Calculated properties

r2SCAN gives trigonal ScPt₂ZnGa₂ (P-3m1) an occupation n_4s per Ga atom of 1.3, a centroid of the occupied Ga 4s PDOS (EF = 0) of -7.27 eV, an occupation n_4p per Ga atom of 2.5 and a centroid of the occupied Ga 4p PDOS (EF = 0) of -3.91 eV.
r²SCAN + SOC gives HfBr2Cl6 (C2/c) a band gap Eg including spin-orbit coupling (r2SCAN) of 2.45 eV.
r2SCAN gives orthorhombic MgRuSi₂ (Cmcm) an electronic DOS at the Fermi energy of 0.16 per eV per atom.
r2SCAN gives tetragonal VMnGa₂ (P4/mmm) an ωp of 4.35 eV, a root-mean-square Fermi velocity of 4.55 ×10⁵ m/s, a resistivity–mean free path product (ρλ) of 12.7 ×10⁻¹⁶ Ω m² and a current spin polarisation P of 22 %.
r2SCAN gives monoclinic LaMgB₅O₁₀ (P2₁/c) a shear elastic modulus of 79.6 GPa, a Young's modulus of 204 GPa, a Poisson ratio (ν) of 0.28, a density ρ of 3.94 g/cm^3, a bulk modulus B of 152 GPa and an elastic anisotropy (universal index) of 0.61.
r2SCAN gives tetragonal V₅WCr₄ (P4/mmm) a net magnetization of 0.00 Bohr magnetons per atom.
r2SCAN predicts that Y5SeS4 (C2/m) has an optical absorption per unit volume of a small spherical particle in water between 400 and 700 nm of 63 μm²/μm³ and an optical absorption per unit volume of a small spherical particle in water between 700 and 1350 nm of 3.1 μm²/μm³.
r2SCAN gives hexagonal Pd₃Zn₃Al₂ (P-62m) a real part of the dielectric function at 633 nm of -8.6 and an imaginary permittivity ε″ at 633 nm of 18.